DFT results

| compound | symmetry | case | functional | remark | result |
|---|---|---|---|---|---|
| Ba₂AuS₂Cl | C2/m, monoclinic | - | evGW0@r2SCAN | doubtful: the cells may differ in a second way, such as a distortion that only some of them made, so their differences needn't come from the stated change | theoretical band gap 3.89 eV |
| CaZn | Pm3̄m, cubic | - | rev-vdW-DF2 | - | theoretical band gap 0.00 eV |
| U2W | I4/mmm | (100) surface, 6.8 Å film | r2SCAN+SOC | - | work function 3.57 eV |
| Sc₄InAl₂N₇ | Cm, monoclinic | neutral indium on the scandium site (site 1 of 4), 42-atom simulation cell | r2SCAN | - | mean outward shift of the defect site's first shell of neighbours 0.047 Å; largest shift of a host atom 0.058 Å |
| In5GaP3As3 | Pm | neutral P vacancy (site 1 of 3), 24-atom cell, from the pure elements | PET-MAD-S 1.6 (machine-learned potential) | - | defect formation energy 2.56 eV |
| Cs2NaVI6 | P-3m1 | neutral I vacancy, 30-atom cell | r2SCAN | - | spin polarisation near the Fermi level 99.69 %; net spin moment of the cell 7 μB; largest spin moment on one atom 2.398 μB |
| (110) ordered In₀.₅Ga₀.₅Sb surface | Pmc2₁, orthorhombic | slab thickness = 11.6 Å | r2SCAN | - | electron affinity 3.92 eV |
| Sc₃RuCoGa₄ | P3, trigonal | cadmium substitutional on gallium (4-fold site), on 1 of 12 sublattice sites | HSE06 | - | substitution energy 1.34 eV |
| ordered Cd₀.₅Zn₀.₅S | I4̄2d, tetragonal | - | PBEsol | - | theoretical band gap 1.43 eV |
| ramsdellite TiO₂ | Pnma, orthorhombic | sodium substitutional on titanium, on 1 of 8 sublattice sites | PBEsol | - | net spin moment of the cell 3 μB; largest spin moment on one atom 0.905 μB |
| (100) W₂Al₅ surface | P4/mbm, tetragonal | slab thickness = 13.7 Å | vdW-DF-cx | - | work function 4.31 eV |
| (110) Y₅Ir₄Ni surface | P4/mmm, tetragonal | slab thickness = 7.1 Å | r2SCAN | - | work function 3.71 eV |
| Ge₆SnSe₈ | R3̄, rhombohedral | sheet, 1 monolayer | r2SCAN+rVV10 | - | energy of formation -0.11 eV per atom |
| ordered MoSe₀.₅S₁.₅ | Pm, monoclinic | sheet, 3L | r2SCAN+D3(BJ) | doubtful | ionization potential 5.81 eV |
| (100) ZrPt₇Ge₂ surface | I4/mmm, tetragonal | slab thickness = 4.0 Å | mBEEF | - | theoretical band gap 0.00 eV |
| (001) LiCaSb surface | Pnma, orthorhombic | slab thickness = 12.3 Å | HSE06 | - | ionization potential 2.97 eV |
| Ti₅Si₄ | P4₁2₁2, tetragonal | antimony substitutional on silicon (site 2 of 2), on 1 of 16 sublattice sites | r2SCAN | - | substitution energy 0.91 eV |
| Zn₃HgSSeTe₂ | Fmm2, orthorhombic | - | r2SCAN | - | volume 26.3 Å³ per atom |
| Cs₂BaSn₂S₄ | C2/m, monoclinic | - | PET-OMAD-S (machine-learned potential) | without LO-TO splitting | top optical phonon 280 cm⁻¹ |
| Ta₂VMoC₂ | P3m1, trigonal | neutral vanadium on the molybdenum site, 24-atom supercell, referenced to the pure elements | PET-OMat-S (machine-learned potential) | - | defect formation energy -0.29 eV |
| La₃SnO₃ | P1̄, triclinic | selenium substitutional on oxygen (site 3 of 3), on 1 of 12 sublattice sites | r2SCAN | doubtful | substitution energy 3.03 eV |
| Pb₅Sn₂Se₇ | P1̄, triclinic | antimony substitutional on tin, on 1 of 4 sublattice sites | LDA | doubtful: it includes the strain energy of another functional's geometry | substitution energy 0.95 eV |
| PdCu4 | P42/m | Zn substituting for Cu (site 2 of 4), 1 in 32 | r2SCAN | - | lattice constant a 5.840 Å; lattice constant c 7.218 Å; mean distance from the doped site to its 12 nearest neighbours 2.618 Å; change in volume per atom 0.339 % |
| BaRhPtIn2 | P4/nmm | (100) surface, 7.0 Å film | PBEsol | - | density of states within about 0.2 eV of the Fermi level 0.517 states/eV per atom |